| Compound | Symmetry | Case | Method | Remark | Result |
|---|---|---|---|---|---|
| bixbyite In2O3 | Ia-3 | Si on In's site next to interstitial O, charge +1, C1 symmetry | r2SCAN meta-GGA | - | mean distance from Si to 4 O neighbours (for the defect's Si) 1.729 Å; bond length O-O (at the defect) 1.474 Å; net spin moment 0 μB |
| Hf-doped layered hexagonal AlN with charge-compensating cation vacancies (Hf on 6.25%, vacancies on 2.08% of cation sites), layers held flat | - | clamped to the wurtzite phase's (0001) plane at -1% biaxial strain, one quasi-random Al44Hf3N48 cell | DFT-LDA | not checked against measurements | energy relative to the wurtzite film 396.2 meV per formula unit |
| a-Si₃N₄ surface at coverages of 4.3 nm⁻² for NH₂ and 4.3 nm⁻² for NH | - | etch step (*N)SiF3 + H2O(g) → *NH + SiF3(OH)(g) (H2O breaking the last Si-N back bond; once the site has reacted with 2 HF), at the Si that starts bonded to F at 1.58, F at 1.58, F at 1.58 and N at 1.67 Å, whose 1.67 Å bond breaks, 1.16 nm² cell | r²SCAN+rVV10 | this method missed its lab check on barriers; a lower path may exist; its edge-sharing tetrahedra may be unusually reactive; one patch of a glass that a learned potential made; one site of one small amorphous model; the surface is metastable, as it has a lower form | activation barrier (from the adsorbed state) 1.34 eV; transition-state energy (relative to the separated reactants) 0.83 eV; reverse barrier (from the adsorbed products) 1.63 eV |
| additional F atom in a-Ir₄₅Ta₅₅ | - | mean over cells, no tunneling | PBEsol + harmonic transition-state theory on rescaled r²SCAN geometries and vibrations | not checked against measurements; a site's energy may be too low, if the glass itself settled; a most stable site has a host atom moved to another place, and a lower one may have been missed; the search's rougher settings may have chosen the wrong site or path; an unconverged hop may be higher; for H in metallic glasses such barriers are mostly above the measured ones; a learned potential made the glass; may be off by several orders of magnitude | log10 of the diffusivity in m²/s (25 °C) -46.6; log10 of the diffusivity in m²/s (100 °C) -38.6; log10 of the diffusivity in m²/s (400 °C) -24.4 |
| 2H-MoS₂ | - | Co incorporated on the Mo sublattice | HSE06 hybrid DFT | less sure for a partly filled d or f shell; this method missed its lab check | transition level below conduction band (-1/-2) 0.36 eV |
| cuprite Cu₂O | - | Mg incorporated on the Cu sublattice, net spin 0 μB at charge +1 and 1 μB at charge 0 | HISS | it has rearranged away from the named sites; such barriers missed their lab check, and real ones can be far lower | Marcus capture barrier (electron capture at charge +1) 0.20 eV |
| a-In-Ga-O (cation ratio In:Ga = 3:1) | - | Ga atom (with a share of the trapped electrons; neighbours O at 1.84, 1.94 and 1.95 Å; nearest metal Ga at 2.56 Å; 1.67 Å from the defect) at an O vacancy (charge 0; the missing O was bonded to 2 In and 2 Ga; nearest metals Ga at 1.5 Å, Ga at 1.7 Å, In at 2.5 Å, In at 2.7 Å and In at 3.6 Å) | HSE06 on r²SCAN geometries | such values missed their lab check; a learned potential made the glass | quadrupole coupling C_Q of ⁷¹Ga -20.0 MHz; field-gradient asymmetry η 0.74 |
| Zn at the Σ7(321)[1̄11] symmetric tilt GB in fcc Rh | - | substituting for Rh, 3.7 solute atoms per nm² | r2SCAN meta-GGA | - | shortest Zn-Rh distance 2.44 Å; Bader charge of the Zn solute 0.42 e; expansion normal to the boundary, relative to the clean one -0.06 Å |
| W at the Ir(111)/TiN(111) coincidence interface with N-terminated TiN | - | one solute atom per 1.02 nm², matched at 16:13 surface cells, rotated by 13.9°, TiN strained by 0.8% and 0.8% | RPBE | the same calculation in r2SCAN missed its lab check; an idealized interface, with no sites tried inside the TiN | Rice-Wang change in the work of separation per solute atom (negative if embrittling) (solute on the Ir fracture surface) -0.24 eV |
| [WO(C₄H₄O₆)(OH)(H₂O)] in water | - | distorted square pyramidal, doublet, ligand bound by 1 alcohol O and 1 carboxyl O, protonated at alcohol O and carboxyl O; ligand, in any protonation state: L-tartrate | B3LYP-D4/C-PCM with no outer waters | - | highest harmonic wavenumber 3779 cm-1 |
| Ta | Im3̄m | Nb_Ta at the 71° mixed 1/2⟨111⟩ dislocation, Burgers vector 1/2⟨111⟩, line along ⟨111⟩, glide plane (110), one defect per 8.5 Å of line | r²SCAN on PBEsol geometries | this method missed its lab check | binding energy to the dislocation (positive if they attract) 0.05 eV |
| β-Ga2O3 | C2/m | Fe on Ga's site next to Hf on Ga's site, in its lowest form at each charge | DD-r²SCAN | the supercell may bias an open shell's anisotropy; not checked against measurements | lowest principal value of the elastic dipole (positive if it expands the crystal) (charge +1, Fermi level at the valence band top) 11.2 eV; middle principal value of the elastic dipole (positive if it expands the crystal) (charge +1, Fermi level at the valence band top) 13.0 eV; highest principal value of the elastic dipole (positive if it expands the crystal) (charge +1, Fermi level at the valence band top) 13.2 eV |
| N₂O adsorbed on amorphous HfO₂ with 6.7 F per nm² | - | coverage 0.84 per nm², intact | ωB97M-V//r²SCAN+rVV10 | not checked against measurements; one small patch, and a learned potential made the glass; the surface is metastable, as it has a lower form | adsorption energy (negative if bound) -0.64 eV |
| stepped Nb(110) surface with a single Mg adatom at a close-packed step | - | - | r²SCAN+rVV10 | this method missed its lab check on metal adatoms; the slab's magnetism may be an artefact | adsorption energy at the step's foot, from the free atom (negative if bound) -2.591 eV |
| a-In-Zn-O (cation ratio In:Zn = 1:2) | - | Zn atom (bonded to 4 O; 3.70 Å from the defect) at an O vacancy with one H 3.9 Å away (charge -1; as H on metal; the missing O was bonded to 1 In and 3 Zn; the metals nearest to the vacant site are In at 1.7 Å, Zn at 1.8 Å, In at 2.4 Å, In at 2.5 Å and Zn at 3.2 Å) | LAK on r²SCAN geometries | such values missed their lab check; a learned potential made the glass; it may ionize in a larger cell; metals trap two of the electrons, and in HSE06 such forms are almost never as stable as charge +1; includes a lasting rearrangement of the glass; the sign means little, as η is near 1 | quadrupole coupling C_Q of ⁶⁷Zn -17.0 MHz |
| formation of [Ge(C₂H₄O₂)(OH)(H₂O)]⁺ from [Ge(H₂O)₄]²⁺ and C₂H₃O₂⁻ with release of 2 H₂O in aqueous solution | - | ligand, in any protonation state: acetate | PBE0-D3(BJ)/SMD//B3LYP-D4 with 12 explicit outer waters | the same calculation in ωB97M-V/SMD missed its lab check; the method's mean absolute error on like measurements is 3.3 log units; a species may have a lower form | log10 of the binding constant at 25 °C 5.5 |
| amorphous ZnSnO3 | - | reaction Zn-O + H2 → Zn-H + H-O of one molecule with one Zn-O bond, at one 2.07 Å bond picked as typical, with the attacked Zn bonded to 4 O, and the leaving O to 3 Zn and 1 Sn at angles of 80°, 109° and 125° to the bond | rev-vdW-DF2 on r²SCAN+rVV10 geometries | barely checked against measurements; a learned potential made the glass; other bonds change too; probably about 0.2 eV too low, to judge by coupled cluster on molecules; the search is unsure in glasses with a metal; reducing the cations instead may be far more favourable; includes the molecule's move from another atom, where it may react more easily; a higher saddle may lie on the way | activation barrier (from the molecule's lowest state beside the bond) 1.16 eV |
| rhombohedral LaAlO₃ | R3̄c | Rh incorporated on the Al sublattice | HSE06 hybrid DFT | - | emission width at 300 K (electron capture at charge +1) 0.65 eV |
| clean W(110) surface | - | surface W atom (bonded to 10 W, and to O of the adsorbate; level with the adsorbate-free surface's top heavy atom; one of 3 alike) beside intact adsorbed OH, coverage 0.88 per nm² | RPBE ΔSCF on r²SCAN+rVV10 geometries | its lab check passed, but had no case like this | core-level W 4f7/2 binding energy (from the Fermi level, calibrated to one measured line) 31.36 eV; core-level W 4f7/2 binding-energy shift (relative to the substrate's own line) -0.03 eV |
| the reaction Cu(hfac)(cod)* → Cu(hfac)* + cod* on Al-terminated θ-CuAl2(001) precovered with 15.9 Al per nm² | - | 1.83 nm² cell, cod: 1,5-cyclooctadiene, hfac: hexafluoroacetylacetonate | optB88-vdW//rev-vdW-DF2 | the same calculation in rev-vdW-DF2 missed its lab check on clean surfaces' barriers; the saddle has no imaginary mode on a rigid slab; the surface itself rearranges; it binds differently on the clean surface | energy of the transition state less that on the clean surface, both relative to the gas -0.01 eV |
| gaseous SiCpCl2 | - | name: dichloro(cyclopentadienyl)silicon | binary-encounter-Bethe (BEB) theory on Hartree-Fock orbitals with an ωB97M-V threshold | not checked against measurements | total electron-impact ionization cross section at 10 eV 0.366 Å² |
| the reaction HCOOH* → HCO* + OH* on Ir(111) precovered with 3.9 CO per nm² | - | 1.03 nm² cell | optB88-vdW//rev-vdW-DF2 | the same calculation in rev-vdW-DF2 missed its lab check on clean surfaces' barriers | activation barrier from the adsorbed reactant 0.49 eV; reverse activation barrier from the separately adsorbed products 0.16 eV; energy of the transition state less that on the clean surface, both relative to the gas 0.15 eV |
| diamond cubic Si | - | defect pair of substitutional Se and substitutional Sn, in its lowest form at each charge | HSE06 hybrid DFT | - | relaxation volume (charge +2, Fermi level at the valence band top) 16.8 Å³; relaxation volume (charge +2, Fermi level at the conduction band bottom) 11.1 Å³; slope of the formation energy with tensile biaxial strain in the (001) plane (charge +2, Fermi level at the valence band top) -129 meV/%; slope of the formation energy with tensile strain under uniaxial stress along [110] (charge +2, Fermi level at the valence band top, minimum over orientations) -64 meV/%; slope of the formation energy with tensile strain under uniaxial stress along [110] (charge +2, Fermi level at the valence band top, maximum over orientations) -57 meV/% |
| gaseous TiCl3(Me-amd)⁻ | - | doublet, anion of: trichloro(N,N'-dimethylacetamidinato)titanium | ωB97X-D3(BJ) | - | smallest Cl-Ti-N angle 87 degrees; largest Cl-Ti-N angle 157 degrees; N-Ti-N angle 63 degrees |
| the gas-phase protolysis SiH2FI + HF → SiH2F2 + HI | - | - | PW6B95-D3(BJ)//ωB97X-D3(BJ) | the same calculation in ωB97M-V missed its lab check on activation energies | activation enthalpy at 298 K (from separated reactants, singlet path) 79.4 kJ/mol |
| 5-atom Mn cluster on θ-TaN(0001) with a full layer of NH in the sites of the next N | - | lowest heaped or upright form | DFT (PBEsol) | an idealized termination | shortest Mn-Mn distance within the cluster 2.22 Å; shortest distance to a surface N atom 1.92 Å; net Bader charge on the cluster 1.78 e; net Hirshfeld spin moment on the cluster 0.0 μB; adhesion energy against the free cluster frozen in this shape (positive if bound) 6.61 eV |
| gaseous [LiI]2 | - | name: lithium iodide dimer | binary-encounter-Bethe (BEB) theory on G0W0 levels//ωB97X-D3(BJ) | not checked against measurements | total electron-impact ionization cross section at 10 eV 0.344 Å²; total electron-impact ionization cross section at 12 eV 2.83 Å²; total electron-impact ionization cross section at 15 eV 6.26 Å²; total electron-impact ionization cross section at 20 eV 10.1 Å²; total electron-impact ionization cross section at 30 eV 14.1 Å²; total electron-impact ionization cross section at 50 eV 15.5 Å² |
| first transition state in the aqueous cleavage of the Si-Si bond of SiF-Si across the dimer of a nine-atom cage cut from Si(100) and capped with H (a cluster model of silicon) by water | - | 3 further explicit waters, in pure water, associative path; at this point: Si-O forms and H transfer | ωB97M-V/SMD//B3LYP-D4 | - | Si-Si Wiberg bond order (bond to the leaving group) 0.78; intrinsic atomic orbital charge on the central Si 0.79 e; intrinsic atomic orbital charge on the leaving Si -0.07 e; Si-O Wiberg bond order (forming bond) 0.50 |
| C | Fd-3m | Mg on C's site next to Si on C's site, charge -1, spin 1/2, about Cs symmetry, nucleus: C with 4 C at 1.51 to 1.55 Å, 4.41 Å from the atom with the most spin, mean of 2 alike | r²SCAN on HSE06 geometries | in a test radical the isotropic part was over 25% off the all-electron value | isotropic ¹³C hyperfine coupling a 14.4 MHz; axial ¹³C hyperfine coupling b (A∥ = a + 2b) 1.02 MHz |
| bare MgO(100) | - | F atom (bonded to Cl) of intact adsorbed ClF3, coverage 0.71 per nm² | PBEsol ΔSCF on r²SCAN+rVV10 geometries | not checked against measurements; at best metastable, as a reacted form is lower; less sure, as electrons probably drifted into a level that the hole pulls down | core-level F 1s binding-energy shift (relative to F bonded to Cl in gaseous ClF3, 1.61 Å from its heavy neighbour) -6.10 eV |
| Au on 1L 1T-SnS₂ (one adsorbed atom) | - | unreacted with the surface | r²SCAN+rVV10 | this method missed its lab check; rests on an intact structure that is metastable against reacting with the surface | binding energy against the free atom (positive if bound) 1.53 eV |
| gaseous CF3OCH3 | - | name: methyl trifluoromethyl ether | binary-encounter-Bethe (BEB) theory on G0W0 levels//ωB97X-D3(BJ) | not checked against measurements | electron energy at the peak of the ionization cross section 107 eV |